First-principles data

When orthorhombic CuCoVO5H in P2_12_12_1 is calculated with r²SCAN, the largest atomic moment is 2.47 μB, the magnetisation is 0.25 T and the lead of parallel spins over the best other order is -20 meV per magnetic atom.
We ran DD-r2SCANH on tetragonal Al2BeSiN4 in I-42m and found that its excess of the least direct gap over the band gap by DD-r2SCANH is 0.00 eV.
When hexagonal ZnTa2C in P6_3/mmc is calculated with PBEsol, the bulk modulus is 198 GPa.
We ran phonons alone in r2SCAN, at 300 K on cubic Zr3MgN in Pm-3m and found that its mean free path of electrons at 300 K in r2SCAN, with any correction for spin-orbit coupling is 5.1 nm and its phonon-limited resistivity at 300 K is 33.14 μΩ cm.